{"compound": "SiGeN2O", "space_group": "Cc", "method": "B3LYP", "computed band gap E_g [eV]": 5.35}